Simulation summary

RbGaCl3 [#14] | r²SCAN+rVV10 | field gradient Vzz (Rb): 2.50 ×10²¹ V/m² | field gradient's asymmetry (Rb): 0.96 | quadrupole coupling size (Rb): 8.07 MHz | highest NQR line (Rb): 4.61 MHz | field gradient Vzz (Ga): -9.49 ×10²¹ V/m² | field gradient's asymmetry (Ga): 0.28
NiPtCuIn [#216] | r2SCAN | colour CIELAB (L*): 81 | colour CIELAB (a*): -1 | colour CIELAB (b*): 7 | colour CIELAB (C*): 7
In5Se5Br [#31] | HSE06 | theoretical band gap: 1.2 eV
C32H40N2S2 [#2] | r²SCAN with spin–orbit coupling | r2SCAN gap with the coupling: 1.89 eV
4H-SnSe2 [P63mc] | r²SCAN+rVV10 | mean Bader basin volume (Sn): 16.7 Å³ | mean Bader basin volume (Se): 31.1 Å³
Zn(VO)2(PO4)2 [Fdd2] | r²SCAN+U | field gradient Vzz (Zn): 5.60 ×10²¹ V/m² | field gradient's asymmetry (Zn): 0.04 | quadrupole coupling size (Zn): 16.5 MHz | highest NQR line (Zn): 4.95 MHz | field gradient Vzz (V): 5.25 ×10²¹ V/m² | field gradient's asymmetry (V): 0.56
C12H9GdN2O8 [#9] | r²SCAN+rVV10 | formation energy: -0.8 eV/atom
Rh3Ir5 [#123] | r2SCAN | volume: 14 Å³/atom